DFT results

NaAgReCl6 in P-31c; r2SCAN+rVV10; electron effective mass for density of states calculations 7.4 mₑ; effective density of states in the conduction band at 300 K 5.1e+20 per cm³; energy distance to the next-lowest conduction band with the same spin orientation 0.00 eV; mh* 3.4 mₑ; DOS effective mass m*_DOS (holes) 4.5 mₑ; valence band effective density of states Nv at 300 K 2.4e+20 per cm³
LaCu2Zn10 in Fmmm; r2SCAN meta-GGA; worst-axis ρ0λ 17.9 ×10⁻¹⁶ Ω m²
Rh4Si3Sb in Pm; r2SCAN meta-GGA; shear modulus of elasticity 84.9 GPa; modulus of elasticity in tension 220 GPa; lateral contraction ratio ν 0.30; crystal density 8.48 g cm⁻³; bulk modulus −V(∂P/∂V) 180 GPa; universal anisotropy index A^U 0.49
Ba2AgAuZn in P2_1/m; r2SCAN meta-GGA; worst-axis ρ0λ 49.7 ×10⁻¹⁶ Ω m²
Ag2CoF5 in Pbam; HSE06 hybrid DFT; computed Eg (one spin channel) 3.98 eV
Y6InSi2Te3 in C2/m; r2SCAN+rVV10; lightness (L*) 65; a* value 3; color parameter b* 0.00; CIE 1976 a,b chroma 3
P in Pmna; r2SCAN+rVV10; αs (opaque sample) 68 %; daylight transmission at 10 nm thickness 51 %; hyperbolic bandwidth 0.00 eV; average interband ε₂ between 800 and 2500 nm 2.1
Mg3TiPt4 in Pmma; r2SCAN meta-GGA; avg. Bader vol. (Mg) 5.1 Å³; avg. Bader vol. (Ti) 9.5 Å³; avg. Bader vol. (Pt) 24.8 Å³